Simulation summary

[PBEsol] (0001) face of beta-Si3N4 carrying 6.0 NH2 sites and 6.0 NH sites per nm², band of the C-C stretch of CH bonded to two C (mixed with the bend of CH bonded to two C; the highest in wavenumber of 3 such; 2 modes per cell) at the reacting site after the step N-H* + SiPh(OMe)3 → N-SiPh(OMe)2* + MeOH, cell area 1.5 nm² (remark: not checked against measurements; the product may have lower forms): absolute IR intensity A per cell (E-field perpendicular to the surface) = 0.3 km/mol
[HSE06 ΔSCF on r2SCAN geometries] amorphous In-Ga oxide (In:Ga = 1:1), O atom (of a hydroxyl; neighbours Ga at 1.87 Å (which has 4 O), Ga at 1.88 Å (4 O); H at 1.014 Å; 1.01 Å from the defect) at interstitial H (charge +1; as a hydroxyl; nearest metals Ga at 2.3 Å, Ga at 2.4 Å, Ga at 2.7 Å, Ga at 2.8 Å and In at 2.9 Å) (remark: a learned potential made the glass; without the cell's charged background, about 0.2 eV higher per unit of positive charge): EB(O 1s) − ⟨EB(O 1s, defect-free film)⟩ = 2.08 eV
[r2SCAN molecular dynamics] reconstructed bare monoclinic HfO2(001), then sulfur-substituted (S for O, 0.9 per 100 Å²), recoil ejection of Hf from the surface, Hf kicked along the outward surface normal with 15.38 eV, bonded by 5 Hf-O and 1 Hf-S bonds, 0.88 Å beneath the topmost atom, 1.06 nm² supercell, T = 0 K, single trajectory (remark: may be off, as the trajectory didn't conserve energy well): increase in potential energy at t = 131.11 fs = 11.28 eV, increase in potential energy at t = 172.74 fs = 11.77 eV, increase in potential energy at t = 219.7 fs = 11.86 eV, increase in potential energy at t = 269.36 fs = 12.30 eV
[rev-vdW-DF2] elementary step AlH2Br* + * → AlH2* + Br* on W(110) (remark: this method missed its lab check): Ea from the adsorbed reactant = 0.40 eV, energy of the activated complex relative to the reactant in the gas phase = -3.00 eV
[B3LYP-D4/C-PCM] first intermediate of Ga-O bond cleavage in the Ga2O3 cluster model GaF2(H2O)-OGa(OH)2(H2O) by HF in the presence of H3O⁺ in aqueous solution, 3 further explicit waters, etchant at 1 mol/L, its parts already together, a path on which the metal first binds the new group; at this point: with the bond whole and a new group other than water on the metal: Ga(central)–O(leaving) bond length = 1.973 Å
[HSE06] SiO2/Si0.75Ge0.25(110) strained to Si, O atom (bonded to 1 Si at 1.60 Å and 1 P at 1.60 Å with an angle of 148°; bonded to the added P; 3.0 Å into the amorphous SiO2 from the interface) at a Si dangling bond (backed by three O) with P in place of the Si (charge 0; 4.3 Å into the amorphous SiO2 from the interface) in a stack (remark: one small model of the interface): ground-state intrinsic atomic orbital (IAO) charge on the oxygen atom = -0.87 e
[HISS] HfZrO4 (Pc), vacancy of Hf, net spin 1 μB at charge -1 and 0 μB at charge -2 (remark: this method missed its lab check): E(2-/-) - E_VBM = 2.43 eV, E_CBM - E(2-/-) = 4.06 eV
[r2SCAN+rVV10] bare C-type (bixbyite) Y2O3(111), etch step *Y + *OH + HF(g) → *Y-F + H2O(g) (HF turning OH into H2O; once the site has reacted with 1 HF), 1.94 nm² surface cell: Y-F distance at the transition state (a bond that the reaction forms) = 2.70 Å, O-H distance at the transition state (a bond that the reaction forms) = 1.41 Å, scissile F–H bond length in the transition structure = 1.01 Å, O-Y distance at the transition state (a bond that the reaction breaks, shortest of 3) = 2.46 Å, O-Y distance at the transition state (a bond that the reaction breaks, longest of 3) = 2.77 Å
[PBE0-D3(BJ)//ωB97X-D3(BJ)] gas-phase protolysis WHCp2Cl + HCl → WCp2Cl2 + H2 (remark: the same calculation in ωB97M-V missed its lab check on activation energies): enthalpy of the singlet transition state relative to the separated reactants at 298 K = 139.4 kJ/mol
[r2SCAN+rVV10] adsorbate-free Si(111)-2×2 surface with adatoms, band of the umbrella of SiH3 bonded to Si (one mode per cell) at the reacting site after the step SiH4(g) → SiH3* + H* (at an adatom and the nearest rest atom (bare Si and bare Si)), cell area 1.5 nm² (remark: not checked against measurements; the product may have lower forms): absolute IR intensity A per cell (E-field perpendicular to the surface) = 85 km/mol
[r2SCAN+rVV10 on rev-vdW-DF2 geometries] clean tantalum (110) surface, ordered monolayer of the alcohol C10H5F17O (R-OH → RO* + ½ H2, R = 1H,1H,2H,2H-perfluorodecyl) (remark: this kind of calculation missed its lab check): coverage Γ of lowest E per molecule (tested at 2.61, 3.26 and 3.72) = 3.26 molecules/nm²
[LDA on r2SCAN+rVV10 geometries] short-circuited HfN(111)/Pca2_1-Hf0.5Zr0.5O2(001)/HfN(111) heterostructure with each electrode terminated by its Hf plane, 8 cation planes thick, ordered alloy, rock-salt HfN strained to fit the film, abrupt single-domain model, polarization counted from cubic fluorite, polarized from bottom to top, with one O moved from the film's outermost layer into the electrode at the bottom interface, one per 79 Å², neutral cell (remark: the same calculation in r2SCAN+rVV10 missed its lab check; the electrode is strained by up to 5.3%; the film became distorted at an interface): O transfer energy from the film into the electrode = 6.55 eV
[r2SCAN+rVV10] SF6 adsorbed on NH2/NH3-terminated GaN(0001), 3 NH2 and 1 NH3 per 4 top Ga atoms, adsorbed without dissociation, 0.95/nm² (remark: not checked against measurements; the slab has an unscreened polarization field): adsorption energy E_ads (negative = exothermic) = -0.25 eV
[rev-vdW-DF2] elementary step *Hf(NH3)Cl3 → *Hf(HCl)(NH2)Cl2 on the Hf/N-terminated (100) surface of HfN: length of the breaking N-H bond in the transition state = 2.32 Å, Cl–H distance in the transition state, forming bond = 1.31 Å, imaginary frequency of the transition state (magnitude, rigid slab) = 202 cm^-1, net Bader charge of the adsorbate at the transition state = -0.52 e, E_ZPE(TS) − E_ZPE(IS) = -0.15 eV
[r2SCAN+rVV10] MgF2(110), ligand transfer F* + SiHCl(CH3)2 → H* + SiFCl(CH3)2, which hands H to a top Mg atom (originally bonded to 5 F), 1.58 nm² cell (remark: the ligand ends on another atom): ΔZPE of reaction (separated reactants → separated products) = -0.02 eV
[PBEsol ΔSCF on r2SCAN+rVV10 geometries] bare Pd(111) surface, Cl atom (bonded to 3 Pd of the surface) of the adsorbed product of the step MoCl5 → MoCl4* + Cl*, adsorbed at an areal density of 0.95/nm² (remark: not checked against measurements; may be in another magnetic state; the product may have lower forms): Cl 2p3/2 BE shift (after adding the work function of the surface without adsorbates, reference: Cl attached to H in HCl vapor) = -3.89 eV